First-principles data

Pd1 V2 (Fmmm) / BEEF-vdW / mean atomic volume: 14.2 Å3/atom
Ba2AlNbO6 (Fm-3m), +1% biaxial strain in the (111) plane / SevenNet-l3i5+D3(BJ) (machine-learned potential) / mean atomic volume: 13.1 Å3/atom